First-principles data

In2Ga4As3Sb3 (space group P31m) was studied in PBEsol, where its second-order elastic constant C$_{44}$ equals 23.93 GPa, its Poisson's ratio (Voigt–Reuss–Hill average) equals 0.272, its Vickers hardness (empirical model) equals 4.476 GPa, its isotropic aggregate V$_P$ equals 4.127 km/s, its transverse sound velocity v$_t$ of the polycrystalline aggregate equals 2.309 km/s and its θ$_D$ from the mean sound velocity equals 254.0 K.